{"compound": "Au2Ag", "space_group": "I4/mmm", "system": "(001) surface, 12.3 Å film", "method": "HSE06", "calculated energy band gap [eV]": 0.00}